Q: What does HISS give for a (112̄0) slab of YCuP (thickness: approx. 8 Å, indexing: ordered cell, substitution: Au for outermost Cu)?
A: The DOS within ~0.2 eV of EF is 0.320 states/eV per atom.

Task: estimate the OFR2 result for PdAuSnSb (#156).
Answer: DOS within ~0.2 eV of EF 0.399 states/eV per atom and average electron speed at the Fermi level 8.557 10⁵ m/s

Q: What does PBEsol give for B19′ PdTi?
A: The a is 2.753 Å, the b-axis length is 4.522 Å, the unit-cell parameter c is 4.848 Å, the calculated density is 8.500 g cm⁻³, the mean nearest-neighbor separation is 2.675 Å and the mean interatomic distance between palladium and its 11 nearest neighbouring atoms is 2.752 Å.

Task: estimate the HSE06 result for a V_O⁰ center (next to 2 H) in CaH₄SeO₆ (#15) (supercell of 24 atoms).
Answer: average outward displacement of the defect's nearest neighbors -0.563 Å and maximum host-atom displacement Δr_max 0.615 Å

Q: What does r²SCAN give for a neutral B vacancy (site 6 of 8) in Fe5Co3B8 (Pm) (32-atom cell)?
A: The DOS within ~0.4 eV of EF is 0.545 states/eV per atom, the spin polarisation in the vicinity of the Fermi level is -33.31 %, the total spin magnetic moment of the cell is 17.43 μB and the maximum atom-resolved spin moment is 2.183 μB.

Task: estimate the HSE06 result for a (100)-oriented surface of LaRuFeP₂ (#119) (5.9 Å thin film) (remark: doubtful: it includes the strain energy of another functional's geometry).
Answer: γ_surf 1.85 J/m^2

Q: What does HSE06 give for the (100) surface of FrRb4H5 (Immm) (8.5 Å film)?
A: The VBM depth below vacuum is 3.68 eV.

Q: What does MS0 give for an Al_Hf⁰ center in HfIr₄Al₃ (#123) (supercell of 32 atoms)?
A: The DOS within ~0.4 eV of EF is 0.265 states/eV per atom.

Q: What does HSE06 give for a (100)-oriented surface of BaAg₂BSe₄ (#121) (17.0 Å thin film)?
A: The computed band gap is 0.00 eV.

Q: What does r²SCAN+SOC give for Te substituting for Se in Y4CuSeS2 (P2/m) (1 in 4) (remark: doubtful: it includes the strain energy of another functional's geometry)?
A: The substitution energy is 1.40 eV.

Q: What does r²SCAN give for TiW₂NbO₈ (#44)?
A: The a is 6.847 Å, the b-axis length is 6.878 Å, the unit-cell parameter c is 5.716 Å, the calculated density is 7.853 g cm⁻³, the mean nearest-neighbor separation is 1.970 Å and the smallest interatomic separation is 1.915 Å.

Q: What does PBEsol give for a V_O⁰ center (next to 2 Ta) in K₃ZrTa₂O₉ (#164) (pure-element reservoirs, 30-atom supercell)?
A: The energy of formation is 0.43 eV.

Task: estimate the r²SCAN result for a V_Te⁰ center (2-fold site) in Pt₃Te₈ (#148) (supercell of 33 atoms).
Answer: average outward displacement of the defect's nearest neighbors 0.179 Å and maximum host-atom displacement Δr_max 0.227 Å

Task: estimate the HSE06 result for a Rh_Zn center (site 3 of 3) in Zn₃Mo₂O₉ (#11) (sublattice concentration 1/6).
Answer: a 7.848 Å, b-axis length 7.038 Å, unit-cell parameter c 8.488 Å, avg. dopant–NN distance (5 neighbors) 2.092 Å and relative change in mean atomic volume 0.567 %

Task: estimate the LDA result for a Sᵢ⁰ center in Ca₃Sc₃ZnS₈ (#166) (supercell of 60 atoms).
Answer: DOS within ~0.4 eV of EF 0.253 states/eV per atom

Task: estimate the LDA result for a (110)-oriented surface of Hf₄IrAu (#123) (4.6 Å thin film).
Answer: vacuum work function 3.72 eV